{"compound": "Cu2NiSn", "space_group": "Cmcm", "system": "(001) surface, 8.6 Å film", "method": "GGA-PBEsol", "DOS near EF (about ±0.2 eV) [states/eV per atom]": 0.503}
{"compound": "alpha-Fe", "system": "(111)-oriented surface, film 11.3 angstroms in thickness", "method": "GGA-PBE", "DOS near EF (about ±0.2 eV) [states/eV per atom]": 1.160, "electron spin polarization in an energy window around EF [%]": 23.16, "maximum local spin moment [μB]": 2.700}
{"compound": "InCu3O2", "space_group": "No. 166", "system": "(0001)-oriented surface, film 9.7 angstroms in thickness", "method": "GGA-PBEsol", "DOS near EF (about ±0.2 eV) [states/eV per atom]": 0.052}
{"compound": "CuSn4", "space_group": "No. 68", "system": "(110)-oriented surface, film 8.3 angstroms in thickness", "method": "LDA", "remark": "doubtful", "DOS near EF (about ±0.2 eV) [states/eV per atom]": 0.404}
{"compound": "HfSe", "space_group": "No. 187", "system": "(11-20)-oriented surface, film 3.5 angstroms in thickness", "method": "LDA", "DOS near EF (about ±0.2 eV) [states/eV per atom]": 1.341}
{"compound": "Ni2AlAs", "space_group": "Pmc21", "system": "(010) surface, 11.1 Å film", "method": "GGA-PBE", "DOS near EF (about ±0.2 eV) [states/eV per atom]": 0.517}
{"compound": "2H-TaS2", "system": "2D slab, 2 monolayers", "method": "LDA", "DOS near EF (about ±0.2 eV) [states/eV per atom]": 0.755}
{"compound": "Ni2GeSi", "space_group": "P21", "method": "GGA-PBE", "DOS near EF (about ±0.2 eV) [states/eV per atom]": 0.397}
{"compound": "Nb2VCN2", "space_group": "No. 139", "system": "(001)-oriented surface, film 6.7 angstroms in thickness", "method": "PW91", "DOS near EF (about ±0.2 eV) [states/eV per atom]": 0.630}
{"compound": "Cr3Se4", "space_group": "No. 12", "system": "(001)-oriented surface, film 16.8 angstroms in thickness", "method": "LDA", "DOS near EF (about ±0.2 eV) [states/eV per atom]": 0.481, "electron spin polarization in an energy window around EF [%]": 30.15, "maximum local spin moment [μB]": 3.496}
{"compound": "orthorhombic PtSi", "space_group": "No. 62", "system": "(001)-oriented surface, film 5.9 angstroms in thickness", "method": "GGA-PBEsol", "DOS near EF (about ±0.2 eV) [states/eV per atom]": 0.524}
{"compound": "hexagonal close-packed Ni", "measured": "Ni (fcc, Fm-3m): ordered moment 0.6 μB (for Ni, 0 K, neutron diffraction)", "method": "GGA-PBEsol", "DOS near EF (about ±0.2 eV) [states/eV per atom]": 1.964, "⟨vF⟩ [10⁵ m/s]": 2.201, "electron spin polarization in an energy window around EF [%]": -83.28, "maximum local spin moment [μB]": 0.704}
{"compound": "B19 TiPt", "space_group": "No. 51", "system": "(001)-oriented surface, film 9.6 angstroms in thickness", "method": "GGA-PBEsol", "DOS near EF (about ±0.2 eV) [states/eV per atom]": 1.110}
{"compound": "L12 Ni3Fe", "system": "(111)-oriented surface, film 8.2 angstroms in thickness", "method": "LDA", "remark": "doubtful", "DOS near EF (about ±0.2 eV) [states/eV per atom]": 0.933, "electron spin polarization in an energy window around EF [%]": -66.22}
{"compound": "ScN", "system": "thin (110)-oriented layer, ~10 Å thick, outermost Sc replaced by Ta", "method": "LDA", "DOS near EF (about ±0.2 eV) [states/eV per atom]": 0.481}
{"compound": "NiH", "space_group": "No. 225", "system": "(001)-oriented surface, film 9.3 angstroms in thickness", "method": "PW91", "remark": "doubtful", "DOS near EF (about ±0.2 eV) [states/eV per atom]": 0.538}
{"compound": "3R-TaSe2", "space_group": "R3m", "system": "sheet, 4 layers", "method": "r²SCAN+rVV10", "DOS near EF (about ±0.2 eV) [states/eV per atom]": 0.747}
{"compound": "GeNiSi", "space_group": "No. 216", "method": "LDA", "DOS near EF (about ±0.2 eV) [states/eV per atom]": 0.326, "⟨vF⟩ [10⁵ m/s]": 7.718}
{"compound": "Sr2CuO2I2", "space_group": "No. 139", "system": "2D slab, 3 monolayers", "method": "LDA", "remark": "doubtful", "DOS near EF (about ±0.2 eV) [states/eV per atom]": 0.157}
{"compound": "Ta2VC3", "space_group": "No. 139", "system": "(110)-oriented surface, film 6.6 angstroms in thickness", "method": "LDA", "DOS near EF (about ±0.2 eV) [states/eV per atom]": 0.536}
{"compound": "Cs2ZrPAs", "space_group": "No. 71", "system": "(010)-oriented surface, film 10.7 angstroms in thickness", "method": "r²SCAN+SOC", "DOS near EF (about ±0.2 eV) [states/eV per atom]": 0.868}
{"compound": "hexagonal ReB2", "method": "r²SCAN+D3(BJ)-ATM", "DOS near EF (about ±0.2 eV) [states/eV per atom]": 0.201}
{"compound": "SnSTe", "space_group": "No. 156", "system": "2D slab, 1 monolayer", "method": "r²SCAN+D3(BJ)", "DOS near EF (about ±0.2 eV) [states/eV per atom]": 0.298}
{"compound": "Li2VMoO4", "space_group": "No. 12", "system": "(010)-oriented surface, film 6.9 angstroms in thickness", "method": "GGA-PBEsol", "DOS near EF (about ±0.2 eV) [states/eV per atom]": 0.250, "electron spin polarization in an energy window around EF [%]": 17.83, "maximum local spin moment [μB]": 0.555}
{"compound": "fluorite-type Al2Cu", "space_group": "No. 225", "system": "(110)-oriented surface, film 4.0 angstroms in thickness", "method": "GGA-PBEsol", "remark": "doubtful: the k-mesh, or the interpolation on it, may be too coarse", "DOS near EF (about ±0.2 eV) [states/eV per atom]": 0.417}
{"compound": "BeTa2", "space_group": "No. 140", "method": "GGA-PBEsol", "DOS near EF (about ±0.2 eV) [states/eV per atom]": 0.699}
{"compound": "BaRh2AsP", "space_group": "No. 107", "method": "PW91", "DOS near EF (about ±0.2 eV) [states/eV per atom]": 0.635}
{"compound": "IrAl", "system": "thin (110)-oriented layer, ~11 Å thick, outermost Al replaced by Zr", "method": "LDA (VWN)", "DOS near EF (about ±0.2 eV) [states/eV per atom]": 0.484}
{"compound": "FeNiB2", "space_group": "No. 31", "system": "(010)-oriented surface, film 15.3 angstroms in thickness", "method": "GGA-PBEsol", "remark": "doubtful", "DOS near EF (about ±0.2 eV) [states/eV per atom]": 0.539}
{"compound": "white tin (Sn)", "method": "LDA", "DOS near EF (about ±0.2 eV) [states/eV per atom]": 0.494, "⟨vF⟩ [10⁵ m/s]": 12.58}
{"compound": "V2B3", "space_group": "Cmcm", "system": "(001) surface, 7.5 Å film", "method": "r²SCAN", "DOS near EF (about ±0.2 eV) [states/eV per atom]": 0.367}
{"compound": "HfTiNbN3", "space_group": "No. 107", "system": "(110)-oriented surface, film 4.4 angstroms in thickness", "method": "RPBE", "DOS near EF (about ±0.2 eV) [states/eV per atom]": 0.530}